Task: estimate the BEEF-vdW on rev-vdW-DF2 geometries result for an ordered monolayer of the carboxylic acid C19H38O2 (R-COOH → RCOO* + H*, R = octadecyl, H* on a surface anion) on pristine (110) surface of rutile TiO2 (1-molecule cell, 2.61 molecules/nm²) (remark: this kind of calculation missed its lab check; sensitive to the slab's thickness; such changes were mostly too negative).
Answer: ΔWF upon coating (vacuum-level offset, band bending not included) -1.34 eV

Task: estimate the r²SCAN ΔSCF result for a Zn atom (with a share of the trapped electrons; neighbours O at 1.93, 1.98 and 2.05 Å; nearest metal In at 2.63 Å; 2.48 Å from the defect) at interstitial H (charge -1; as a hydroxyl; nearest metals Zn at 2.5 Å, Zn at 2.5 Å, In at 2.6 Å, In at 2.9 Å and In at 3.1 Å) in amorphous ternary oxide containing indium and zinc in a mole ratio of 1 to 1 (remark: not checked against measurements; a learned potential made the glass; it may ionize in a larger cell; metals trap two of the electrons, and in HSE06 such forms are almost never as stable as charge +1; includes a lasting rearrangement of the glass; without the cell's charged background, about 0.2 eV higher per unit of positive charge).
Answer: Zn 2p core-level binding energy shift relative to the Zn average in the defect-free film -0.09 eV

Task: estimate the HSE result for Se on Si's site with added H near the interface of SiO2 on Si(001) (3.7 Å into the Si from interface 1) (remark: one site in one model; not checked against measurements).
Answer: binding energy of H relative to a free H atom (positive if bound), charge state +1 before and after binding 2.67 eV, binding energy of H relative to a free H atom (positive if bound), charge state 0 before and after binding 2.42 eV, energy required to remove H as a free atom with E_F at the top of the Si valence band 2.33 eV, BE relative to gas-phase atomic H (E_F = (E_C + E_V)/2 of Si, positive = favorable binding) 2.67 eV and H detachment energy to a free atom (electron chemical potential at the Si conduction band bottom, positive if bound) 2.48 eV

Q: What does r²SCAN+rVV10 give for the etch step (*O)3Si(OH) + HF(g) → (*O)2SiF(OH) + *OH (HF breaking the Si-O back bond, with a neighbouring group of the surface as the proton's relay) on a-SiO2 with a free-OH surface coverage of 1.4 groups/nm² (Si site with initial Si-O bond lengths of 1.62, 1.64, 1.64 and 1.66 Å, cleavage of the 1.64 Å bond, 1.45 nm² surface cell) (remark: one patch of a glass that a learned potential made; one site of one small amorphous model; the surface is metastable, as it has a lower form)?
A: The ZPE correction to the reactant adsorption energy is 0.1 eV.

Q: What does RPBE//rev-vdW-DF2 give for the bond-breaking step CH3OH* → CH3O* + hydrogen adatom on ruthenium (0001) with a preadsorbed CH2CHCHCH2 density of 2.0 nm⁻² (1.02 nm² of surface per periodic cell) (remark: any barrier to entering the layer is left out)?
A: The E_a,app (from the gas-phase reactant) is 0.85 eV.

Q: What does ωB97M-V/SMD//B3LYP-D4 give for the first transition state for H2O2 with an intact O-O bond cleaving the In-O linkage of In(OH)2(H2O)-OIn(OH)2(H2O), an In2O3 cluster model, in aqueous solution (3 further explicit waters, etchant at 1 mol/L, a path on which the metal first binds the new group; at this point: In-O forms and H transfer)?
A: The Wiberg bond index of the In–O bond to the leaving group is 0.36, the IAO-derived charge of the indium center is 1.53 e, the intrinsic atomic orbital (IAO) charge of the departing oxygen is -0.91 e and the forming-bond In–O Wiberg index is 0.26.

Task: estimate the r²SCAN+rVV10 result for the reaction Hf* + F* + Hacac(g) → Hf(acac)* + HF(g) at a top Hf atom (originally bonded to 6 F) on HfF4(-111) slab (simulation cell with a 1.78 nm² cross-section parallel to the surface) (remark: not checked against measurements).
Answer: reaction energy of the ligand's uptake -0.87 eV

Task: estimate the r²SCAN result for a Zn atom (bonded to 4 O; to 5 O without the defect; 3.28 Å from the defect) at interstitial H (charge +1; as a hydroxyl; nearest metals Ga at 2.4 Å, Zn at 2.6 Å, Zn at 2.6 Å, Ga at 2.8 Å and Zn at 3.1 Å) in non-crystalline In–Ga–Zn oxide with [In]:[Ga]:[Zn] = 1:3:6 (remark: not checked against measurements; a learned potential made the glass; without the cell's charged background, about 0.2 eV higher per unit of positive charge; with the core hole its sign may differ).
Answer: Zn 1s binding energy shift without final-state effects, relative to the Zn average in the defect-free film 0.38 eV and initial-state contribution to the Zn 1s binding energy shift, referenced to the same atom with no defect present 0.18 eV

Q: What does non-spin-polarized r²SCAN+rVV10//rev-vdW-DF2 in VASP give for Al(C2H5)2F dissociation into Al(C2H5)2 and F on RuAl(110) (remark: the same calculation in rev-vdW-DF2 missed its lab check; these minima needn't be the lowest)?
A: The E_a (forward, from the last local minimum before the TS) is 0.439 eV and the reverse activation barrier from the local minimum immediately after the transition state is 0.033 eV.

Task: estimate the r²SCAN on r²SCAN+rVV10 geometries result for a surface W atom (bonded to 10 W, and to C of the adsorbate; level with the adsorbate-free surface's top heavy atom; one of 3 alike) beside the adsorbed product of the step Ru(dmbd)(CO)3 → Ru(dmbd)(CO)2* + CO* (dmbd = 2,3-dimethylbutadiene) on adsorbate-free W (110) facet (0.88 nm⁻² coverage) (remark: the product may have lower forms).
Answer: Bader atomic charge q(W) in the electronic ground state 0.36 e, q_Bader(W) with the core hole (hole charge included) -0.25 e and max–min spread in initial-state W 4f7/2 chemical shifts among like atoms 0.19 eV

Q: What does HSE06 on r²SCAN geometries give for an O atom (bonded to 2 Ga and 1 Zn; 3.29 Å from the defect) at an O vacancy holding one H (charge +1; as H on metal; the missing O was bonded to 2 Ga and 1 Zn; nearest metals Ga at 1.8 Å, Zn at 2.1 Å, Ga at 2.8 Å, Zn at 2.9 Å and Ga at 3.2 Å) in amorphous Ga-Zn oxide (Ga:Zn = 1:1) (remark: such values missed their lab check; a learned potential made the glass)?
A: The ¹⁷O quadrupolar coupling constant C_Q is 4.79 MHz.

Q: What does DLPNO-CCSD(T)/CBS//B3LYP-D4 plus ωB97M-V/SMD solvation give for the aqueous reaction S(O)2(OH)(OOH) + H16OSi10 (SMILES O[Si]12[SiH2][SiH]3[SiH2][SiH]([SiH2][SiH]([SiH2]3)[SiH2]1)[SiH2]2) → H2SO4 + H16O2Si10 (SMILES O[Si]12O[SiH2][SiH]3[SiH2][SiH]([SiH2][SiH]([SiH2]3)[SiH2]1)[SiH2]2) (1 M in pure H2O, no dissociation, no explicit solvent waters) (remark: checked against only a few measurements)?
A: The G(products) − G(reactants) at 25 °C is -524.6 kJ/mol.

Q: What does PBEsol (partly with r²SCAN force constants) + T-matrix and Boltzmann transport give for a Cu-for-Ga substitution in corundum-type gallium(III) oxide (1×10^20 uncharged defects per cm³, each with 2 unpaired electrons) (remark: the same calculation in r2SCAN missed its lab check; leaves out scattering by the defect's spin or reorientation)?
A: The mean defect-induced phonon scattering rate at 1.5 THz is 0.13 ns⁻¹, the mean defect-induced phonon scattering rate at 2 THz is 0.44 ns⁻¹, the mean defect-induced phonon scattering rate at 3 THz is 3.2 ns⁻¹, the mean defect-induced phonon scattering rate at 4 THz is 13 ns⁻¹, the mean defect-induced phonon scattering rate at 6 THz is 16 ns⁻¹ and the mean defect-induced phonon scattering rate at 8 THz is 16 ns⁻¹.

Q: What does LAK with a full core hole on r²SCAN geometries give for an O atom (neighbours Zn at 2.02 Å (which has 4 O), In at 2.12 Å (5 O), Zn at 2.16 Å (5 O), In at 2.19 Å (4 O); 2.85 Å from the defect) at an O vacancy (charge 0; the missing O was bonded to 2 In and 1 Zn; nearest metals Zn at 1.6 Å, In at 1.7 Å, In at 1.8 Å, In at 3.3 Å and Zn at 3.6 Å) in amorphous In-Zn oxide (In:Zn = 1:2) (1 eV broadening, energy scale calibrated to ZnO's measured peak) (remark: not checked against measurements; a learned potential made the glass)?
A: The maximum cross-section σ_max of the 1st of 5 O K-edge absorption peaks is 0.61 Mb, the absolute height of the 2nd of 5 peaks in the oxygen K-edge absorption spectrum is 0.95 Mb, the O K-edge XANES peak cross-section (peak 3 of 5) is 0.71 Mb, the O K-edge absorption cross section at the 4th of 5 peaks is 0.48 Mb and the O K-edge absorption cross section at the 5th of 5 peaks is 0.44 Mb.

Task: estimate the RPBE//r²SCAN+rVV10 result for the reaction Si-H* + Al2Me6 → Si-Al2Me5* + CH4 (ligand exchange on a hydrogen-ended surface) on Si(100)-(2×1):H (one H per dimer atom) (calculated in a cell of 1.18 square nanometers) (remark: not checked against measurements).
Answer: reactant adsorption energy (negative if bound) 0.39 eV, energy of the separated products relative to the separated reactants -0.14 eV, reaction energy ΔE_r before product desorption, referenced to the separated reactants 0.04 eV and energy change on desorption of the product molecule (adsorbed → gas) -0.17 eV

Q: What does r²SCAN+rVV10 give for the band of the Hf-Cl stretch of Cl bonded to Hf (one mode per cell) at the reacting site after the step HfCl4 → HfCl3* + Cl* on bare (111)-oriented Rh (cell covering 1.0 square nanometres) (remark: noisy force constants; the product may have lower forms)?
A: The bond-parallel Cartesian force constant k_∥ between the two bonded atoms is 13.5 eV/Å².

Q: What does PBEsol ΔSCF on HSE06 geometries give for an O atom (bonded to 3 Hf at 2.01 to 2.16 Å; 5.9 Å into the amorphous HfO2 from the interface) in a stack of amorphous HfO2 film on amorphous InGa3Zn2O8 (remark: atoms' shifts narrowly missed their lab check; one small model of the interface)?
A: The O 1s BE shift (reference: mean peak position inside the amorphous HfO2 film) is 0.33 eV, the O 1s binding energy shift without final-state screening, measured from the average line inside the amorphous HfO2 is 0.26 eV and the final-state part of the O 1s CLS (vs. a-HfO2 interior mean) is 0.07 eV.

Q: What does r²SCAN with semicore states give for an In atom (bonded to 6 O at 2.03 to 2.60 Å) in amorphous In-Ga oxide (In:Ga = 1:1) (defect-free, quenched sample 5) (remark: such values missed their lab check, which had only other elements; a learned potential made the glass)?
A: The quadrupole coupling constant C_Q of ¹¹⁵In is 287 MHz.

Q: What does HSE06 ΔSCF on r²SCAN+rVV10 geometries give for a surface Hf atom (bonded to 6 O, and to Cl of the adsorbate; 3.1 Å below the adsorbate-free surface's top heavy atom) beside intact adsorbed Si2Cl6 on OH-terminated amorphous HfO2 (6.7 OH nm⁻²) (0.84 nm⁻² coverage) (remark: its lab check passed, but had no case like this; one small patch, and a learned potential made the glass; at best metastable, as a reacted form is lower; less sure for a transition metal in a compound)?
A: The Hf 4f7/2 binding energy shift relative to the substrate peak is 0.58 eV.

Task: estimate the r²SCAN+rVV10 result for an S vacancy with added Cl near the interface of amorphous SiO2 on monolayer MoS2 (1.5 Å from interface 1 in monolayer MoS2) (remark: one site in one model; a broken-symmetry spin state; not checked against measurements).
Answer: binding energy of Cl relative to a free Cl atom (positive if bound), charge state -1 before and after binding 2.78 eV and E_b relative to an isolated Cl atom (positive if bound), E_F at the conduction-band minimum of monolayer MoS2 2.92 eV

Q: What does HSE give for a Cd-for-Sn substitution in cassiterite (stannic oxide) (overall spin moment 2 μB when the defect charge is 0, 1 μB when it is -1)?
A: The configuration-coordinate difference ΔQ between the q = 0 and q = -1 equilibrium geometries is 1.31 amu^½ Å and the max. atomic displacement, 0/-1 is 0.07 Å.

Task: estimate the r²SCAN+rVV10 result for the reaction 1/2 Br2(g) → Br(surface) on Cu(111) + 18.2 Br/nm² (adsorbed on the bare surface) (simulation cell with a 0.66 nm² cross-section parallel to the surface) (remark: this method missed its lab check; a lower structure may exist; a rebuilt layer, which a real surface needn't reach).
Answer: average ΔE of reaction over the coverage range from zero to the present coverage -1.20 eV and mean reaction energy between 13.7 nm⁻² and this coverage -0.68 eV

Q: What does r²SCAN give for an O atom (bonded to 3 In; 2.75 Å from the defect) at interstitial H (charge -1; as H on metal; nearest metals Zn at 1.7 Å, Zn at 2.0 Å, In at 2.4 Å, In at 2.8 Å and Ga at 3.6 Å) in non-crystalline In–Ga–Zn oxide with [In]:[Ga]:[Zn] = 2:3:1 (remark: not checked against measurements; a learned potential made the glass; usually not the lowest form at this charge; includes a lasting rearrangement of the glass; without the cell's charged background, about 0.2 eV higher per unit of positive charge; with the core hole its sign may differ)?
A: The O 1s binding energy shift without final-state effects, relative to the O average in the defect-free film is -0.51 eV and the initial-state contribution to the O 1s binding energy shift, referenced to the same atom with no defect present is 0.11 eV.

Task: estimate the r²SCAN with semicore states result for an In atom (bonded to 5 O at 2.08 to 2.14 Å) in non-crystalline In2O3 (defect-free, melt-quenched sample 7) (remark: such values missed their lab check, which had only other elements; a learned potential made the glass).
Answer: quadrupole coupling constant C_Q of ¹¹⁵In 238 MHz